Task: estimate the r²SCAN+rVV10 result for C11H8BrN3O in P-1.
Answer: splitting of the top two valence bands 0.31 eV

Q: What does DFT-r2SCAN give for K5NbO4Cl2 in Amm2?
A: The splitting of the top two valence bands is 0.00 eV.

Task: estimate the DFT-r2SCAN result for ZnGaAlSe₄ in I-4, tetragonal.
Answer: splitting of the top two valence bands 0.00 eV

Task: estimate the DFT-r2SCAN result for Li₂HgP₄O₁₂ in P2₁/c, monoclinic.
Answer: splitting of the top two valence bands 0.00 eV

Q: What does DFT-r2SCAN give for Ba4Ta2O9 in C2/c?
A: The splitting of the top two valence bands is 0.01 eV.

Q: What does DFT-r2SCAN give for CsNaTc2O8 in R-3m?
A: The splitting of the top two valence bands is 0.00 eV.

Task: estimate the r²SCAN+rVV10 result for Cs₄La₃BiS₈ in R-3m, rhombohedral.
Answer: splitting of the top two valence bands 0.22 eV

Q: What does r²SCAN+rVV10 give for C₁₅H₂₀ClNO₃ in P-1, triclinic?
A: The splitting of the top two valence bands is 0.00 eV.